Calculated properties

formula	case	functional	remark	single stable charge state over the full range of EF in the Si gap [e]
interstitial O near the interface of Hf0.5Zr0.5O2/SiO2 on Si(001)	3.3 Å into the amorphous Hf0.5Zr0.5O2 from interface 3, the second interface of SiO2 with Hf0.5Zr0.5O2, bonded to 1 Hf + 2 Zr at charge -2	TASK	one site in one model; shallow levels aren't counted; includes a wider rearrangement of the stack; the defect moves or rebonds away from this site	-2
O vacancy with added 2 H near the interface of SiO2 on Si(001) (model 3)	depth in a-SiO2 = 5.6 Å, relative to interface 1	r2SCAN	one site in one model; shallow levels aren't counted; includes a wider rearrangement of the stack	0.00
near-interface B interstitial in Si4O5N2/Si(001)	0.5 Å into the amorphous Si4O5N2 from interface 2, bonded to 1 O + 2 Si at charge +1, bonded to 1 N + 1 O + 1 Si at charge -1	r2SCAN	one site in one model; shallow levels aren't counted; its depth differs with its charge	1
near-interface O interstitial in Si2N2O/Si(001)	8.2 Å into the Si from interface 1, bonded to 2 Si at charge 0	HISS	one site in one model; shallow levels aren't counted	0.00
P on Si's site near the interface of HfO2/SiO2 on Si(001)	7.2 Å deep in Si, interface 1, top SiO2/Si(001) interface	TASK	one site in one model; shallow levels aren't counted	1
In on Si's site with added H near the interface of Si3N4 on Si(001)	3.9 Å into the Si from interface 1	r2SCAN	one site in one model; shallow levels aren't counted	0.00